Within LAK on r²SCAN geometries, an O atom (bonded to 1 In and 3 Ga; 2.74 Å from the defect) at an O vacancy holding two H (charge +2; as one H on metal and a hydroxyl; the missing O was bonded to 3 In and 1 Zn; nearest metals In at 2.1 Å, In at 2.1 Å, In at 2.6 Å, Zn at 2.7 Å and Ga at 3.2 Å) in a-InGaZnO4 (cooling rate 3 K/ps) (remark: such values missed their lab check; a learned potential made the glass) is found to have a quadrupole coupling C_Q of ¹⁷O of 1.82 MHz.
Within HSE06 on r²SCAN geometries, an O atom (of a hydroxyl; neighbours Ga at 1.86 Å (which has 4 O), Zn at 1.91 Å (4 O); H at 1.005 Å; 1.0 Å from the defect) at interstitial H (charge +1; as a hydroxyl; nearest metals Zn at 2.4 Å, Ga at 2.5 Å, Zn at 2.6 Å, Zn at 2.8 Å and Zn at 2.9 Å) in a-In–Ga–Zn–O with cation ratio In:Ga:Zn = 1:3:6 (remark: such values missed their lab check; a learned potential made the glass) is found to have a quadrupole coupling C_Q of ¹⁷O of 5.94 MHz and a field-gradient asymmetry η of 0.70.
An O atom (bonded to 4 In; 2.93 Å from the defect) at interstitial H (charge -1; as a hydroxyl; nearest metals In at 2.6 Å, In at 2.7 Å, In at 2.7 Å, Zn at 2.9 Å and Zn at 3.1 Å) in amorphous In-Zn-O with In:Zn = 1:1 was studied in r²SCAN (remark: such values missed their lab check; a learned potential made the glass; metals trap two of the electrons, and in HSE06 such forms are almost never as stable as charge +1; includes a lasting rearrangement of the glass), where its quadrupole coupling C_Q of ¹⁷O equals -0.75 MHz and its field-gradient asymmetry η equals 0.69.
An O atom (bonded to 1 Ga and 3 Zn at 1.87 to 2.07 Å) in amorphous In-Ga-Zn oxide (In:Ga:Zn = 1:1:2) (defect-free, quenched sample 3) was studied in r²SCAN (remark: such values missed their lab check; a learned potential made the glass), where its quadrupole coupling C_Q of ¹⁷O equals -2.72 MHz and its field-gradient asymmetry η equals 0.55.
Within LAK on r²SCAN geometries, an O atom (bonded to 3 In; 3.03 Å from the defect) at an O vacancy holding two H (charge 0; as two H on metals; the missing O was bonded to 4 In; nearest metals In at 2.0 Å, In at 2.2 Å, In at 2.3 Å, In at 2.6 Å and In at 3.7 Å) in In2O3 in the amorphous state (remark: such values missed their lab check; a learned potential made the glass) is found to have a quadrupole coupling C_Q of ¹⁷O of 3.58 MHz.
An O atom (bonded to 3 In; 3.21 Å from the defect) at an O vacancy holding one H (charge +1; as H on metal; the missing O was bonded to 2 In and 1 Ga; nearest metals Ga at 2.0 Å, In at 2.4 Å, In at 2.7 Å, In at 3.1 Å and In at 3.3 Å) in amorphous In-Ga-Zn oxide (In:Ga:Zn = 10:1:1) was studied in LAK on r²SCAN geometries (remark: such values missed their lab check; a learned potential made the glass), where its quadrupole coupling C_Q of ¹⁷O equals 3.42 MHz.
Within LAK on r²SCAN geometries, an O atom (bonded to 1 Ga and 2 Zn; 3.84 Å from the defect) at interstitial H (charge +1; as a hydroxyl; nearest metals Ga at 2.5 Å, Ga at 2.5 Å, In at 2.6 Å, Ga at 2.7 Å and In at 3.1 Å) in a-In–Ga–Zn–O with cation ratio In:Ga:Zn = 2:2:1 (remark: such values missed their lab check; a learned potential made the glass) is found to have a quadrupole coupling C_Q of ¹⁷O of 4.93 MHz.
Within r²SCAN with semicore states, an O atom (bonded to 1 In and 3 Zn at 1.91 to 2.16 Å) (the highest in coupling of 3 such) in amorphous In-Zn oxide (In:Zn = 1:3) (defect-free, quenched sample 4) (remark: such values missed their lab check; a learned potential made the glass) is found to have a quadrupole coupling C_Q of ¹⁷O of 2.88 MHz.
An O atom (bonded to 3 In and 1 Zn; 2.97 Å from the defect) at interstitial H (charge +1; as a hydroxyl; nearest metals Zn at 2.4 Å, In at 2.6 Å, Ga at 2.6 Å, In at 2.8 Å and In at 3.1 Å) in a-In–Ga–Zn–O with cation ratio In:Ga:Zn = 5:1:3 was studied in r²SCAN (remark: such values missed their lab check; a learned potential made the glass), where its quadrupole coupling C_Q of ¹⁷O equals 2.25 MHz and its field-gradient asymmetry η equals 0.39.
Within r²SCAN, an O atom (bonded to 1 In and 2 Zn; 3.90 Å from the defect) at interstitial H (charge +1; as a hydroxyl; nearest metals Zn at 2.5 Å, In at 2.7 Å, Zn at 2.8 Å, Ga at 3.0 Å and Zn at 3.0 Å) in a-In–Ga–Zn–O with cation ratio In:Ga:Zn = 1:3:2 (remark: such values missed their lab check; a learned potential made the glass) is found to have a quadrupole coupling C_Q of ¹⁷O of 5.36 MHz and a field-gradient asymmetry η of 0.54.
Within HSE06 on r²SCAN geometries, an O atom (bonded to 4 In; 3.34 Å from the defect) at an O vacancy holding one H (charge -1; as H on metal; the missing O was bonded to 3 In and 1 Zn; nearest metals Zn at 1.7 Å, In at 2.1 Å, In at 2.4 Å, In at 2.5 Å and In at 3.5 Å) in a-In–Ga–Zn–O with cation ratio In:Ga:Zn = 3:1:2 (remark: such values missed their lab check; a learned potential made the glass; it may ionize in a larger cell; metals trap two of the electrons, and in HSE06 such forms are almost never as stable as charge +1) is found to have a quadrupole coupling C_Q of ¹⁷O of -1.89 MHz.
Within HSE06 on r²SCAN geometries, an O atom (bonded to 2 In and 2 Zn at 1.96 to 2.20 Å) in amorphous In-Ga-Zn oxide (In:Ga:Zn = 1:1:4) (defect-free, quenched sample 3) (remark: such values missed their lab check; a learned potential made the glass) is found to have a quadrupole coupling C_Q of ¹⁷O of -2.70 MHz.
Within LAK on r²SCAN geometries, an O atom (bonded to 1 In, 1 Ga and 2 Zn at 1.92 to 2.10 Å) in amorphous In-Ga-Zn oxide (In:Ga:Zn = 4:2:3) (defect-free, quenched sample 5) (remark: such values missed their lab check; a learned potential made the glass; the sign means little, as η is near 1) is found to have a quadrupole coupling C_Q of ¹⁷O of 1.46 MHz.
An O atom (neighbours Ga at 1.94 Å (which has 5 O), Zn at 2.04 Å (4 O), Zn at 2.13 Å (4 O), In at 2.16 Å (4 O); 2.65 Å from the defect) at an O vacancy (charge 0; the missing O was bonded to 3 In and 1 Zn; nearest metals In at 1.8 Å, In at 2.0 Å, Zn at 2.1 Å, In at 2.6 Å and Ga at 3.3 Å) in a-In–Ga–Zn–O with cation ratio In:Ga:Zn = 2:1:1 was studied in HSE06 on r²SCAN geometries (remark: such values missed their lab check; a learned potential made the glass), where its quadrupole coupling C_Q of ¹⁷O equals 2.50 MHz and its field-gradient asymmetry η equals 0.36.
An O atom (of a hydroxyl; neighbours In at 2.20 Å (which has 5 O), In at 2.23 Å (6 O), In at 2.25 Å (6 O); H at 1.012 Å; 1.01 Å from the defect) at an O vacancy holding two H (charge +2; as one H on metal and a hydroxyl; the missing O was bonded to 4 In; nearest metals In at 2.1 Å, In at 2.2 Å, In at 2.3 Å, In at 2.6 Å and In at 3.6 Å) in amorphous In-Ga-O with In:Ga = 2:1 was studied in HSE06 on r²SCAN geometries (remark: such values missed their lab check; a learned potential made the glass; the sign means little, as η is near 1), where its quadrupole coupling C_Q of ¹⁷O equals 3.27 MHz and its field-gradient asymmetry η equals 0.99.
An O atom (bonded to 2 In and 1 Ga at 1.85 to 2.14 Å) in amorphous In-Ga-O with In:Ga = 3:1 (defect-free, quenched sample 1) was studied in r²SCAN (remark: such values missed their lab check; a learned potential made the glass), where its quadrupole coupling C_Q of ¹⁷O equals 6.09 MHz and its field-gradient asymmetry η equals 0.28.